Simulation summary

RPBE on rescaled PBEsol geometries gives an unsupported (110) film with a thickness of 0.8 nm, made of CoAl (Pm3̄m, no. 221) (4 atomic planes, ordered array of 8.9 N adatoms per nm² on the upper surface, at 300 K, current flow in the [001] direction) (remark: not checked against measurements) a ballistic electrical conductance per unit transverse length of 5.49 G₀/nm, a G_ballistic/A of 0.524 ×10¹⁵ S/m², an area-normalized ballistic conductance relative to bulk of 1.12, a conductivity relative to bulk at the same constant relaxation time of 0.543 and a ballistic conductance ratio G/G_clean (same crystallographic direction) of 0.595.
RPBE on rescaled r2SCAN geometries predicts that an unsupported (111) film with a thickness of 4.95 nm, made of Al₃Sc (Pm3̄m, no. 221) ([12̄1] transport, 21 ML slab, 300 K) (remark: not checked against measurements) has a width-normalized ballistic conductance at ΔEF = -0.2 eV of 27.5 G₀/nm, a width-normalized ballistic conductance at ΔEF = -0.1 eV of 25.7 G₀/nm, a width-normalized ballistic conductance at ΔEF = +0.1 eV of 24.6 G₀/nm and a width-normalized ballistic conductance at ΔEF = +0.2 eV of 24.6 G₀/nm.